DFT results

[optB86b-vdW on r2SCAN geometries] Ti₂CN [No. 141], Zr diffusion via vacancies, atomically ordered alloy, impurity substituting for titanium and paired with a vacant titanium site (remark: the same calculation in r2SCAN missed its lab check; diffusion in real samples may be far faster): activation energy of diffusion with equilibrium vacancies (against bulk Ti) = 10.33 eV
[PBE0-D3(BJ)//ωB97X-D3(BJ)] product complex of the gas-phase ligand exchange Ir(acac)(cod) + AlI3 → Ir(cod)I + Al(acac)I2, singlet; acac: acetylacetonate, cod: 1,5-cyclooctadiene (remark: not checked against measurements): enthalpy at 298 K relative to the separated reactants = -247.6 kJ/mol
[r2SCAN on r2SCAN+rVV10 geometries] amorphous HfAl2O5, reaction Hf-O + NH3 → Hf-NH2 + H-O of one molecule with one Hf-O bond, at one 1.96 Å bond picked for a low product, with the attacked Hf bonded to 6 O, and the leaving O to 2 Hf at an angle of 139° to the bond (remark: not checked against measurements; a learned potential made the glass; other bonds change too; the search is unsure in glasses with a metal): energy of the molecule beside the bond before it reacts (relative to the free gas and the empty glass) = 1.18 eV
[DD-PBE0 on HSE06 geometries] HfO₂ (hafnium(IV) oxide) [No. 29], Y substituting for Hf complexed with C substituting for O (YHf–CO), charge 0, spin 1/2, on the O site with 4 Hf at a mean 2.18 Å, about C1 symmetry, nucleus: Y with 7 O at 2.16 to 3.00 Å and 1 C at 2.59 Å, part of the defect, 2.59 Å from the atom with the most spin (remark: the electron may be partly the host's own): net spin on the atom (in its Voronoi cell) = 0.026 electrons
[r2SCAN+rVV10] isolated Zn atom adsorbed on the clean α-Al₂O₃(0001) surface: distance to the nearest O atom (at its lowest site) = 2.59 Å, height above the clean surface's outermost atom (at its lowest site) = 2.15 Å, Bader charge (at its lowest site) = 0.04 e, magnitude of its Hirshfeld spin moment (at its lowest site) = 0.00 μB
[optB88-vdW on rev-vdW-DF2 geometries] α-SiO₂(0001) (quartz) bearing 9.7 geminal Si-OH groups per nm², ordered monolayer of the aminosilane C15H36N2Si (O-H* + R-SiMe2(NMe2) → O-SiMe2R* + HNMe2, R = 11-aminoundecyl), areal density 3.25 nm⁻², 2-molecule supercell (remark: not checked against measurements): reaction energy per molecule (from the uncoated surface and the gas, negative if favourable) = -1.46 eV
[rev-vdW-DF2] clean Rh(111), ordered monolayer of the carboxylic acid C13H10O2 (R-COOH → RCOO* + ½ H2, R = biphenyl-4-yl), areal density 3.22 nm⁻², 1-molecule supercell (remark: this kind of calculation missed its lab check): monolayer thickness (from the uncoated surface's top atom to the molecules', not counting H) = 9.3 Å
[HSE06] AlN (aluminium nitride), vacant Al site complexed with Mg substituting for Al (VAl–MgAl), charge -1, spin 3/2, about Cs symmetry, nucleus: Al with 4 N at 1.86 to 1.89 Å, 5.01 Å from the atom with the most spin, mean of 2 alike (remark: the isotropic part lacks core polarization): principal ²⁷Al hyperfine value (smallest in size) = -8.47 MHz, principal ²⁷Al hyperfine value (middle in size) = -9.47 MHz, principal ²⁷Al hyperfine value (largest in size) = -9.62 MHz
[HSE06] Si (elemental silicon), Ni interstitial complexed with substitutional S (Niᵢ–S(Si)), charge +1, spin 1/2, about C1 symmetry, nucleus: S with 1 Ni at 2.22 Å and 3 Si at 2.29 to 2.49 Å, part of the defect, 2.22 Å from the atom with the most spin (remark: the isotropic part lacks core polarization): isotropic ³³S hyperfine coupling a = 175 MHz, axial ³³S hyperfine coupling b (A∥ = a + 2b) = 3.30 MHz
[rev-vdW-DF2] Hf(CH3)2Cp2 adsorbed on Si-terminated HfSi(210) (axes b < c < a): zero-point energy change on adsorption = 0.02 eV, net Bader charge on the adsorbate = -0.06 e, work function change on adsorption (one adsorbate per 2.14 nm²) = -0.88 eV, highest harmonic wavenumber of the adsorbate = 3152 cm-1
[r2SCAN] a-Ga-Zn-O (cation ratio Ga:Zn = 5:1), Ga atom (bonded to 4 O; 3.91 Å from the defect) at interstitial H (charge +1; as a hydroxyl; nearest metals Ga at 2.3 Å, Ga at 2.4 Å, Ga at 2.6 Å, Zn at 2.6 Å and Ga at 3.1 Å) (remark: not checked against measurements; a learned potential made the glass; without the cell's charged background, about 0.2 eV higher per unit of positive charge; with the core hole its sign may differ): initial-state Ga 1s binding-energy shift (relative to its element's mean in the defect-free film) = 0.03 eV, initial-state Ga 1s binding-energy shift (relative to the same atom without the defect) = 0.05 eV
[r2SCAN+rVV10] RuCp2 adsorbed on TiN(111), with a full layer of F in the places of the next N, non-dissociative adsorption, θ = 1.08 nm⁻² (remark: not checked against measurements; an idealized termination): adsorption energy (negative if bound) = -0.47 eV
[PBEsol + harmonic transition-state theory on rescaled r2SCAN geometries and vibrations] TaN (tantalum(III) nitride) [No. 189], interstitial I (Iᵢ) diffusion, parallel to [001], the direction of highest diffusivity, at equilibrium I replaces one N and pushes it off its site (remark: not checked against measurements; the small cell strains the interstitial, raising its energy; the small cell strains the saddle, raising its energy; one saddle of the network is mostly a move of host atoms, with an assumed prefactor; a lower path may have been missed; most of the impurity would be trapped at vacancies, so a measured diffusivity would be lower): log10 of the diffusivity in m²/s (100 °C) = -57.2, log10 of the diffusivity in m²/s (400 °C) = -34.9, log10 of the diffusivity in m²/s (800 °C) = -24.5, activation energy of diffusion (Arrhenius slope at 400 °C) = 3.72 eV, log10 of the diffusion prefactor D0 in m²/s (400 °C) = -7.0
[LAK on r2SCAN geometries] a-In-Ga-O (cation ratio In:Ga = 2:1), Ga atom (bonded to 4 O and 1 H; to 4 O without the defect; 1.76 Å from the defect) at an O vacancy holding two H (charge +2; as one H on metal and a hydroxyl; the missing O was bonded to 2 In and 2 Ga; nearest metals Ga at 1.8 Å, Ga at 1.9 Å, In at 2.7 Å, In at 3.2 Å and Ga at 3.5 Å) (remark: such values missed their lab check; a learned potential made the glass; includes a lasting rearrangement of the glass): quadrupole coupling C_Q of ⁷¹Ga = 14.7 MHz
[r2SCAN ΔSCF on r2SCAN+rVV10 geometries] clean W(110), surface W atom (bonded to 10 W, and to F of the adsorbate; 0.1 Å above the adsorbate-free surface's top heavy atom; one of 3 alike) beside intact adsorbed WF6, 0.88 nm⁻² coverage (remark: its lab check passed, but had no case like this; at best metastable, as a reacted form is lower): core-level W 4f7/2 binding energy (from the Fermi level, calibrated to one measured line) = 31.51 eV, core-level W 4f7/2 binding-energy shift (relative to the substrate's own line) = 0.12 eV, initial-state part of the W 4f7/2 shift (relative to the substrate's own line) = 0.26 eV, final-state (screening) part of the W 4f7/2 shift (relative to the substrate's own line) = -0.14 eV
[RPBE//rev-vdW-DF2] the reaction CH2CO* → CH2* + CO* on Si-terminated MnP-type RhSi(011) (axes b < a < c) precovered with 15.2 Si per nm², 1.58 nm² cell: activation barrier from the adsorbed reactant = 1.72 eV, energy of the transition state relative to the gas-phase reactant = 0.44 eV